Simulation summary

When TlGa2AlAs4 (space group I-42m) is calculated with HSE, the elastic Debye temperature is 300.9 K.
We ran r²SCAN on Mo2CuAl (space group P4/mmm) (on the lattice of Ti2CuAl) and found that its density of states within about 0.2 eV of the Fermi level is 0.493 states/eV per atom, its mean Fermi velocity is 5.192 10⁵ m/s, its Drude plasma energy (mean over directions) is 5.615 eV, its Drude plasma energy (in the basal plane) is 6.236 eV, its Drude plasma energy (along c) is 4.101 eV and its resistivity times mean free path, ρλ (mean over directions) is 9.962 10⁻¹⁶ Ω m².
When trigonal InPCl₆ (space group #149) is calculated with HSE06+D3, the calculated band gap is 3.67 eV.
When hexagonal TiVAlN (space group #187) is calculated with DFT-LDA, the volume is 11.9 Å³ per atom.
When rhombohedral RuAg₄ (space group #166) is calculated with HISS, the density of states within about 0.2 eV of the Fermi level is 0.301 states/eV per atom, the spin polarisation near the Fermi level is -22.54 % and the largest spin moment on one atom is 2.258 μB.
We ran r²SCAN on MgNi3S4 (space group P-43m) and found that its lowest optical phonon at the zone centre (negative if imaginary) is 100.6 cm⁻¹.
We ran DFT-LDA on trigonal Ce₂O₂Te (space group #164) and found that its density of states within about 0.2 eV of the Fermi level is 2.897 states/eV per atom, its spin polarisation near the Fermi level is 81.50 % and its largest spin moment on one atom is 0.771 μB.
When HfTi2SiC4 (space group P3m1) (+0.8% biaxial strain in the (0001) plane) is calculated with DD-RSH-CAM, the calculated band gap is 1.34 eV.
When triclinic SnZrI₄Cl₂ (space group #2) is calculated with DFT-LDA (remark: doubtful: it includes the strain energy of another functional's geometry), the energy of mixing from SnZrCl6 and SnZrI6 in the R-3 structure is 22.45 meV/atom.
We ran PET-MAD-S 1.6 (machine-learned potential) on tetragonal InGa₄P₃As₂ (space group #119) and found that its bulk modulus is 70 GPa.
We ran mBJ on hexagonal GeO₂ (shear strain of +6.75% between the [11̄00] and [112̄0] directions) and found that its calculated smallest direct gap is 5.854 eV. Experiment gives unstrained GeO2 (hexagonal, quartz type, P3121) a band gap of 6.6 eV.
We ran WC on wurtzite ZnS (space group #186) (uniaxial strain ε = -1.5% along [11̄00]) and found that its calculated band gap is 2.08 eV. Experimentally, unstrained ZnS (2H, P63mc) has a band gap of 3.91 eV (2 K, gap at Gamma).